Simulation summary

Within GLLB-SC, Li2BiNbO6 (R-3) (under an applied pressure of 8 GPa) is found to have a computed lowest direct bandgap of 3.464 eV.
Within r2SCAN, TaNbO4 (P21/c) (biaxially strained by +1.2% in the (100) plane) is found to have a distance from niobium to the furthest atom in its first coordination sphere of 2.104 Å and a strain perpendicular to the (100) plane of -1.178 %.
tetrataenite (FeNi) (under an applied pressure of 1.5 GPa) was studied in PBEsol, where its DOS near EF (about ±0.2 eV) equals 0.629 states/eV per atom, its avg. Fermi velocity vF equals 4.511 10⁵ m/s, its spin polarization P close to the Fermi level equals -29.27 % and its largest local magnetic moment (spin contribution) equals 2.554 μB. In experiments on Fe0.5Ni0.5 (alloy, Fm-3m) at ambient pressure, the ordered moment is 2.54 μB (single crystal, for Fe, 300 K, disordered, neutron scattering).
Ga4SbAs3 (P-43m) was studied in PBE, where its volume per atom equals 25.3 Å3/atom.
Within PBE, CuAu-ordered Ga2PAs is found to have a lowest Γ-point phonon frequency excluding acoustic modes (imaginary reported as negative) of 88.69 cm-1.
Within PBEsol, a sheet of InSe is found to have an E_vac − E_CBM of 4.48 eV.
Within LDA, HgZnS2 (P3m1) is found to have a hole effective mass mh* harmonically averaged over directions of 0.143 mₑ, a Voigt–Reuss–Hill shear modulus of 23.57 GPa, a VRH-averaged elastic modulus E of 63.79 GPa, a C11 of 97.76 GPa and a C12 of 55.54 GPa.
Within PBEsol, CrFeRh2 (I4/mmm) (remark: doubtful) is found to have a net magnetic moment μ of 0.25 μ_B/atom.